Simulation summary

Q: What does optB88-vdW give for ordered W0.75Mo0.25S2 (Imm2) (ε_[100] = -2%, uniaxial)?
A: The directionally averaged hole effective mass (harmonic mean) is 0.746 m_e, the energy difference ΔE with respect to the unstrained lattice is 5.385 meV atom⁻¹ and the uniaxial tensile stress (negative in compression) is -4.815 GPa.

Task: estimate the DFT-PBE result for CdHgS3Zn (Imm2) (+6.75% [001]/[100] shear strain).
Answer: directionally averaged hole effective mass (harmonic mean) 0.243 m_e, energy difference ΔE with respect to the unstrained lattice 9.922 meV atom⁻¹ and τ 1.925 GPa